Crystal, Symmetry, System, Theory, Result
GaMo4Te4S4, I-4m2, -, r2SCAN meta-GGA, DOS within ~0.4 eV of E_F 0.516 states/eV per atom; spin polarization ratio near the Fermi energy -23.19 %; maximum spin magnetic moment on a single atom 0.218 μB
L12 Pt3In, Pm-3m, "Rh substituting for In, 1 in 8", DFT (PBEsol), DOS within ~0.4 eV of E_F 0.850 states/eV per atom